{"formula": "monoclinic hafnium oxide", "sg": "P2₁/c, #14", "case": "Al replacing Hf next to S replacing O (Al(Hf)–S(O)), charge +3, on the O site with 3 Hf at 2.04 to 2.14 Å", "xc": "r2SCAN", "Bader charge on a single O atom at 2.0 Å from the defect centre [e]": -1.27, "Bader charge on a single O atom at 2.1 Å from the defect centre [e]": -1.31, "O Bader charge averaged over 2 atoms located 2.3 Å from the center of the defect [e]": -1.42, "Bader charge on a single O atom at 2.6 Å from the defect centre [e]": -1.45, "Bader charge on a single O atom at 2.7 Å from the defect centre [e]": -1.45, "Bader charge on a single Hf atom at 3.2 Å from the defect centre [e]": 2.58}
{"formula": "pristine copper (111) substrate", "case": "surface Cu atom (bonded to 9 Cu, and to Ti of the adsorbate; level with the adsorbate-free surface's top heavy atom; Cu-Cu 2.46 to 2.54 Å, Cu-adsorbate Ti 2.61 Å; one of 2 alike) beside the adsorbed product of the step Ti(NMe2)3* → Ti(NMe2)2* + NMe2* (earlier: Ti(NMe2)4 dissociates at its bond to NMe2), coverage 1.14 per nm²", "xc": "r2SCAN on r2SCAN+rVV10 geometries", "remark": "the product may have lower forms", "ground-state Bader charge of Cu [e]": -0.23, "final-state partial charge on Cu from Bader analysis, including the charge of the core hole [e]": 0.24, "spread of initial-state Cu 2p3/2 binding-energy shifts over like sites (maximum minus minimum) [eV]": 0.36}
{"formula": "monoclinic ZrO2", "sg": "P21/c", "case": "Ni on Zr's site, net spin 2 μB at charge 0 and 1 μB at charge -1", "xc": "HSE06", "remark": "the same atoms are lower as another defect", "(0/1−) thermodynamic transition level above the valence band edge [eV]": 1.05, "(0/1−) thermodynamic transition level below the conduction band edge [eV]": 4.24}
{"formula": "(101)-oriented α-cristobalite SiO₂ with a single-silanol surface concentration of 4.9 × 10¹⁴ cm⁻²", "case": "surface O atom (bonded to Si, and to Mo of the adsorbate; 0.4 Å below the adsorbate-free surface's top heavy atom) beside the adsorbed product of the step O-Mo(NMe2)3* + H2O → O-Mo(NMe2)2(OH)* + HNMe2 (earlier: Mo(NMe2)4 binds at O-H and loses NMe2 as HNMe2), coverage 0.61 per nm²", "xc": "r2SCAN ΔSCF on r2SCAN+rVV10 geometries", "remark": "its lab check passed, but had no case like this; not fully relaxed in its magnetic state; the product may have lower forms", "O 1s binding energy (referenced to the vacuum level of the adsorbate-free surface, calibrated to one measured line) [eV]": 536.63, "O 1s core-level shift with respect to the substrate line [eV]": -1.35, "O 1s initial-state shift vs. the substrate line [eV]": -0.43, "final-state contribution to the O 1s core-level shift relative to the substrate peak [eV]": -0.92}
{"formula": "pristine tantalum (110) substrate", "case": "F atom (in F4Mo; bonded to Mo, and to Ta of the surface; one of 4 alike) of reacted MoF6 (split into F4Mo (on Ta) and 2 × F (on Ta)), coverage 0.81 per nm²", "xc": "r2SCAN ΔSCF on r2SCAN+rVV10 geometries", "remark": "its lab check passed, but had no case like this; other products may be lower", "F 1s core-level binding energy relative to E_F (calibrated against one experimental peak) [eV]": 684.58}
{"formula": "ordered Hf₀.₅Zr₀.₅O₂", "sg": "Pc, #7", "case": "W replacing Hf next to Y replacing Zr (W(Hf)–Y(Zr)), polar orthorhombic phase, Hf and Zr in alternate (001) planes, charge -1, spin 1, about C1 symmetry, nucleus: Zr with 7 O at 2.04 to 2.25 Å, 3.44 Å from the atom with the most spin", "xc": "r2SCAN on HSE06 geometries", "remark": "hardly checked against measurements for such a metal; the isotropic part is numerically unsure by about 3 MHz; the isotropic part lacks core polarization; in a test radical the isotropic part was over 25% off the all-electron value", "⁹¹Zr isotropic hyperfine coupling constant [MHz]": -5.88}
{"formula": "AlN (aluminum nitride)", "case": "C replacing N next to Sc replacing Al (C(N)–Sc(Al)), in its lowest form at each charge", "xc": "HSE06", "remark": "not checked against measurements", "trace of the relaxation volume tensor for q = +3, E_F at the VBM [Å^3]": 15.0, "relaxation volume (charge state +3, electron reservoir at the CBM) [Å^3]": 36.0, "slope of defect formation energy vs. (001) biaxial tensile strain, charge state +3, Fermi level at VBM [meV/%]": -111, "rate of change of the formation energy with uniaxial-stress tensile strain along [100], q = +3, Fermi energy at the valence band edge, lowest value over orientations [meV/%]": -67, "max ∂E_form/∂ε for [100] uniaxial stress, tension positive, maximum taken over orientations, charge state q = +3, ε_F = VBM [meV/%]": 8}
{"formula": "H adlayer on the Ir(100) surface", "case": "1.19 nm² cell", "xc": "RPBE//rev-vdW-DF2", "average formation energy per adsorbate at a coverage of 15.9 nm⁻², relative to gas-phase H₂ [eV]": -0.49, "average formation energy per adsorbate at a coverage of 21.0 nm⁻², relative to gas-phase H₂ [eV]": -0.41, "average formation energy per adsorbate at a coverage of 23.5 nm⁻², relative to gas-phase H₂ [eV]": -0.37}
{"formula": "SiHI₃ adsorbed on the Co/Si termination of CoSi₂(110)", "xc": "r2SCAN+rVV10//rev-vdW-DF2", "remark": "the same calculation in rev-vdW-DF2 missed its lab check on binding energies; some starts fell apart, so it may be short-lived", "Gibbs adsorption energy within the harmonic approximation at 200 °C and 10 Pa [eV]": 0.15, "Gibbs adsorption energy within the harmonic approximation at 300 °C and 10 Pa [eV]": 0.42, "Gibbs adsorption energy within the harmonic approximation at 400 °C and 10 Pa [eV]": 0.69}
{"formula": "β-gallium oxide", "sg": "C2/m, #12", "case": "Mo replacing Ga (Mo(Ga)), on the Ga site with 6 O neighbours at a mean 2.00 Å, net spin 0 μB at charge +3 and 1 μB at charge +2, in a metastable form at charge +3", "xc": "r2SCAN", "remark": "such values missed their lab check", "structural relaxation energy of the q = +3 state from the atomic positions of the q = +2 state [eV]": 0.91, "S_HR in charge state +3, from the geometry of charge state +2": 22, "accepting-mode phonon energy ħΩ for charge state +3, along the +3/+2 configuration coordinate [meV]": 34, "structural relaxation energy of the q = +2 state from the atomic positions of the q = +3 state [eV]": 0.98, "S_HR in charge state +2, from the geometry of charge state +3": 23, "accepting-mode phonon energy ħΩ for charge state +2, along the +3/+2 configuration coordinate [meV]": 36}
{"formula": "reaction Ni(iPr-amd)* + H* → Ni* + HiPr-amd* on Al-terminated NiAl(100)", "case": "HiPr-amd: N,N'-diisopropylacetamidine, iPr-amd: N,N'-diisopropylacetamidinate", "xc": "harmonic transition-state theory on r2SCAN+rVV10//rev-vdW-DF2", "remark": "the same calculation in rev-vdW-DF2 missed its lab check on barriers", "log10(k_f/s⁻¹) at 200 °C, per site at unit coverages": -1.8, "log10(k_f/s⁻¹) at 300 °C, per site at unit coverages": 0.8, "log10(k_f/s⁻¹) at 400 °C, per site at unit coverages": 2.7, "common logarithm of the rate constant of the back reaction in s⁻¹ per site, at 300 °C and unit coverages": 5.6}
{"formula": "cyclo[C(CH₃)N(CH₃)SiHN(CH₃)]* → cyclo[C(CH₃)N(CH₃)SiN(CH₃)]* + H* on Ni(111)", "xc": "RPBE//rev-vdW-DF2", "remark": "not checked against measurements", "reaction energy for separately adsorbed reactants and products [eV]": -0.29}